amorphous oxide with a metal composition of In:Ga:Zn = 5:1:3, In atom (bonded to 5 O; 2.88 Å from the defect) at interstitial H (charge +1; as a hydroxyl; nearest metals Zn at 2.4 Å, In at 2.7 Å, In at 2.9 Å, In at 2.9 Å and In at 2.9 Å) by r2SCAN (remark: such values missed their lab check, which had only other elements; a learned potential made the glass; includes a lasting rearrangement of the glass) => ¹¹⁵In quadrupolar coupling constant C_Q -291 MHz, EFG asymmetry parameter η 0.28
amorphous InGaZnO₄ cooled from the melt at 270 K/ps, In atom (bonded to 6 O at 2.15 to 2.35 Å), pristine structure from quench run 5 by r²SCAN with semicore states (remark: such values missed their lab check, which had only other elements; a learned potential made the glass) => ¹¹⁵In quadrupolar coupling constant C_Q -163 MHz
amorphous oxide with a metal composition of In:Ga:Zn = 10:1:1, In atom (bonded to 6 O; 3.53 Å from the defect) at an O vacancy (charge +2; the missing O was bonded to 3 In; nearest metals In at 1.9 Å, In at 2.2 Å, In at 2.6 Å, In at 3.5 Å and In at 3.7 Å) by HSE06 on r²SCAN geometries (remark: such values missed their lab check, which had only other elements; a learned potential made the glass; the structure isn't a minimum in HSE06; includes a lasting rearrangement of the glass) => ¹¹⁵In quadrupolar coupling constant C_Q -217 MHz
amorphous oxide with a metal composition of In:Ga:Zn = 2:1:1, In atom (bonded to 5 O at 2.07 to 2.19 Å), pristine structure from quench run 5 by r2SCAN (remark: such values missed their lab check, which had only other elements; a learned potential made the glass; the sign means little, as η is near 1) => ¹¹⁵In quadrupolar coupling constant C_Q -205 MHz, EFG asymmetry parameter η 0.96
amorphous In-Zn oxide (In:Zn = 2:1), In atom (bonded to 7 O; to 5 O without the defect; 2.31 Å from the defect) at interstitial H (charge -1; as a hydroxyl; nearest metals In at 2.3 Å, Zn at 2.3 Å, In at 2.4 Å, In at 2.5 Å and In at 2.9 Å) by r2SCAN (remark: such values missed their lab check, which had only other elements; a learned potential made the glass; it may ionize in a larger cell; metals trap two of the electrons, and in HSE06 such forms are almost never as stable as charge +1; includes a lasting rearrangement of the glass) => ¹¹⁵In quadrupolar coupling constant C_Q -292 MHz, EFG asymmetry parameter η 0.73
glassy In₂O₃, In atom (bonded to 4 O and 1 H; to 5 O without the defect; 2.03 Å from the defect) at interstitial H (charge -1; as H on metal; nearest metals In at 2.0 Å, In at 2.0 Å, In at 2.6 Å, In at 2.8 Å and In at 3.4 Å) by r2SCAN (remark: such values missed their lab check, which had only other elements; a learned potential made the glass; usually not the lowest form at this charge) => ¹¹⁵In quadrupolar coupling constant C_Q 203 MHz, EFG asymmetry parameter η 0.34
amorphous In-Ga-Zn oxide (In:Ga:Zn = 2:1:2), In atom (bonded to 6 O at 2.11 to 2.28 Å), defect-free, quenched sample 4 by r²SCAN with semicore states (remark: such values missed their lab check, which had only other elements; a learned potential made the glass) => ¹¹⁵In quadrupolar coupling constant C_Q 155 MHz
amorphous In-Ga-Zn oxide (In:Ga:Zn = 1:1:2), In atom (with a share of the trapped electrons; neighbours O at 2.10, 2.15, 2.19 and 2.31 Å; nearest metal In at 2.80 Å; 2.64 Å from the defect) at interstitial H (charge -1; as a hydroxyl; nearest metals Ga at 2.4 Å, In at 2.6 Å, Zn at 2.9 Å, Ga at 3.1 Å and Ga at 3.3 Å) by LAK on r²SCAN geometries (remark: such values missed their lab check, which had only other elements; a learned potential made the glass; metals trap two of the electrons, and in HSE06 such forms are almost never as stable as charge +1; includes a lasting rearrangement of the glass) => ¹¹⁵In quadrupolar coupling constant C_Q -198 MHz, EFG asymmetry parameter η 0.77